Calculated properties

When YbCsBr3 (space group Pm-3m) is calculated with PBEsol (remark: doubtful: two programs disagree under PBEsol; 4f levels left out), the calculated smallest direct gap is 4.602 eV. When Rb2Cs4SbP (space group P-6m2) is calculated with PBEsol (remark: doubtful: the gap is so narrow that the bands may be crossed or inverted), the calculated smallest direct gap is 0.278 eV. We ran evGW0@r2SCAN on CdSiCl6 (space group R-3) and found that its calculated smallest direct gap is 5.052 eV. When VCsCl6 (space group C2/m) is calculated with PBEsol, the calculated smallest direct gap is 0.798 eV. We ran r2SCAN+D3(BJ) on SnSe2 (space group P2_1/c) and found that its calculated smallest direct gap is 1.521 eV. Experiment gives SnSe2 (CdI2 type, P-3m1) a smallest direct gap of 1.97 eV (single crystal, 77 K, allowed direct transitions, optical absorption edge). When ZrSi5N8 (space group F-43m) (at the lattice parameters of GeSi5N8) is calculated with HSEsol, the calculated smallest direct gap is 5.105 eV. When AuCuK2C4 (space group P4/mmm) (at the lattice parameters of Rb2CuAuC4) is calculated with PBEsol+D3(BJ)+SOC, the calculated smallest direct gap is 1.889 eV. We ran AM05 on Lu2SSe2 (space group Immm) (uniaxial strain ε = -1% along [001]) and found that its calculated smallest direct gap is 1.366 eV. We ran GW (G0W0 from r2SCAN) on Sn2ZnSSe2 (space group Cmc21) and found that its calculated smallest direct gap is 2.160 eV. We ran mTASK on GeSbSe (space group C2/m) and found that its calculated smallest direct gap is 1.436 eV. When Cu2CrSe4 (space group I-42m) is calculated with HSE06, the calculated smallest direct gap is 1.048 eV. We ran LDA on WMo3Se8 (space group P-6m2) and found that its calculated smallest direct gap is 1.274 eV. When BiAsTe3 (space group P21/m) is calculated with HSE06, the calculated smallest direct gap is 1.175 eV. When HfSe3 (space group Cmcm) (biaxially strained by -1% in the (010) plane) is calculated with HSE06+D3, the calculated smallest direct gap is 1.187 eV, the energy relative to the unstrained cell is 2.193 meV/atom and the mean in-plane stress, positive in tension is -1.420 GPa. We ran MN12-SX on antiperovskite Sr3GeO (space group Pnma) (at a pressure of 6 GPa) and found that its calculated smallest direct gap is 0.619 eV and its median energy of the optical transitions is 2.843 eV. When Mg2CdSSe2 (space group Imm2) is calculated with PBEsol, the calculated smallest direct gap is 1.964 eV.